Simulation summary

InAsS [P2₁/m, #11]; GGA-PBEsol; computed band gap 0.00 eV
As2O3 [C2]; rev-vdW-DF2; computed band gap 3.32 eV; vs experiment: As2O3 (phase not stated): band gap = 4.0 eV (approximate value)
Sn₃SeTe₂ [P3̄m1, #164], (112̄0) surface plane, 8.7 Å film; WC; computed band gap 0.68 eV
Sc₂Te₃ (scandium sesquitelluride) [Fddd, #70], (100) surface plane, 8.1 Å film; HSEsol; computed band gap 1.21 eV
Co₂PdNi₂, (10-11) film, about 9 Å thick (on the ordered crystal's own axes), with Ru for the outermost Pd; GGA-PBEsol; computed band gap 0.00 eV
ZnSnPSb [Cc, #9], (010) surface plane, 12.7 Å film; HISS; computed band gap 1.06 eV
Sc7Ge2Te2 [Imm2], (010) surface, 20.6 Å film; r2SCAN meta-GGA; computed band gap 0.00 eV
β-wolfram; GGA-PBEsol; computed band gap 0.00 eV; vs experiment: band gap = 0 eV (β, a metal, no gap)